Calculated properties

W(110) with a half-monolayer (2×1) array of O adatoms in 3-fold hollow positions, reaction H2 → H* + H* (dissociative adsorption), 1.13 nm² surface cell / r²SCAN+rVV10 / d(H–H) at the TS (bond cleaved) 0.76 angstrom / minimum possible magnitude of the imaginary frequency at the saddle point 271 cm^-1